Simulation summary

TaMo4Se10 [P1], sheet, 1 layer | MS1 | N(E) within ~0.2 eV of E_F 0.397 states/eV per atom
hexagonal Ti4SbN2S [P-6m2], (11-20) surface, 7.9-Å-thick slab | r2SCAN+D3(BJ) | electron work function 3.81 eV
cubic TaFe4In [F-43m], point defect v_In^0, pure-element reservoirs, 24-atom supercell | r²SCAN | energy of formation 3.23 eV
tetragonal ZrMn2B2 [I4/mmm], (100) surface, 10.1-Å-thick slab | r²SCAN | N(E) within ~0.2 eV of E_F 0.516 states/eV per atom | spin polarisation of the electronic states near the Fermi level -4.48 % | maximum local spin moment 3.638 μ_B